DFT results

α-cristobalite SiO2(101) slab with single (Q3) silanols at a coverage of 4.9 nm⁻², N atom (in a molecule with no bond to the surface; bonded to 2 C and Hf; accepting an H bond from O; one of 4 alike) of intact adsorbed Hf(NEt2)4, coverage 0.61 per nm² by r²SCAN ΔSCF on r²SCAN+rVV10 geometries (remark: not checked against measurements; at best metastable, as a reacted form is lower) → ΔBE N 1s vs. TDEAH(g), N bonded to 2 C and Hf 0.29 eV
cubic Y2O3, platinum diffusing interstitially, path: the lowest for long-range travel, charge +2 by hybrid DFT (HSE06) (remark: a rival form or path lies close; not checked against measurements) → lowest eigenvalue of the saddle-point elastic dipole tensor relative to the orientation-averaged ground state (positive for lattice expansion) -16.2 eV, ΔP2 (ΔP1 ≤ ΔP2 ≤ ΔP3), principal values of the saddle-point elastic dipole minus the orientation-averaged ground-state dipole, positive = expansive -2.3 eV, ΔP_max, largest principal elastic dipole of the transition state after subtracting the orientation-averaged ground-state dipole (positive for dilatation of the crystal) 7.9 eV
Ir(111) with fcc-site O at one-quarter-monolayer coverage in a (2×2) arrangement, band of the skeletal bend at CH bonded to two C and Ru (mixed with the C-C stretch of CH bonded to two C and Ru; the highest in wavenumber of 3 such; one mode per cell) at the reacting site after the step Ru(EtCp)2 → C14H17Ru* + H* (Ru(EtCp)2 dissociates at a C-H bond of an ethyl's CH3), 1.0 nm² cell by rev-vdW-DF2 (remark: such values missed their lab check in r2SCAN+rVV10; the product may have lower forms) → harmonic normal-mode frequency 885 1/cm
antiparallel bilayer of H-WTe2 on HfS2 in AbC BaB stacking, sites lettered from the bottom, anions in capitals, strained to a common lattice by r²SCAN+rVV10 (remark: not checked against measurements; rough, as the gap is nearly or fully closed) → K-point valence band edge referenced to the upper vacuum level -4.926 eV, layer 1 character of the valence-band maximum (bottom layer = 1) 0.00 %, layer 2 character of the valence-band maximum (bottom layer = 1) 100 %, E_CBM(M) − E_vac (top side) -4.925 eV, wavefunction weight on layer 1 from the bottom at the conduction band edge Ec 100 %, wavefunction weight on layer 2 from the bottom at the conduction band edge Ec 0.00 %
amorphous indium gallium oxide with an atomic In:Ga ratio of 1:1, O atom (bonded to 3 In and 1 Ga at 1.97 to 2.20 Å), defect-free, quenched sample 8 by HSE06 on r²SCAN geometries (remark: such values missed their lab check; a learned potential made the glass) → C_Q (e²qQ/h) of ¹⁷O -2.33 MHz
amorphous 1:3:6 indium-gallium-zinc oxide, O atom (bonded to 1 In and 2 Ga; to 1 In, 2 Ga and 1 Zn without the defect; 2.93 Å from the defect) at an O vacancy with one H 4.2 Å away (charge -1; as H on metal; the missing O was bonded to 1 Ga and 3 Zn; the metals nearest to the vacant site are Zn at 1.4 Å, Zn at 1.4 Å, Zn at 1.6 Å, Zn at 3.4 Å and Zn at 3.4 Å) by LAK on r²SCAN geometries (remark: such values missed their lab check; a learned potential made the glass; metals trap two of the electrons, and in HSE06 such forms are almost never as stable as charge +1) → C_Q (e²qQ/h) of ¹⁷O 3.55 MHz
amorphous Ga2O3 (a-Ga2O3), O atom (neighbours Ga at 1.86 Å (which has 4 O), Ga at 1.89 Å (5 O), Ga at 1.92 Å (4 O)), defect-free, quenched sample 7, 1 eV broadening, energy scale calibrated to ZnO's measured peak by r²SCAN with half a core hole (remark: such values missed their lab check; a learned potential made the glass) → photon energy at which the O K-edge absorption cross section first reaches 0.25 Mb 533.16 eV, E_centroid (O K-edge XAS, 528–548 eV) 539.12 eV, energy of the 1st of 2 peaks in the oxygen K-edge X-ray absorption spectrum 536.7 eV, E_peak (O K-edge XAS, 2nd of 2 peaks) 540.9 eV
Ti24W36N40 (amorphous), melt-quenched by LDA on PBEsol geometries (remark: its elements have begun to separate, so it may depend on the cell's size; a learned potential made the glass) → electronic DOS N(εF) per atom 0.46 states/(eV atom)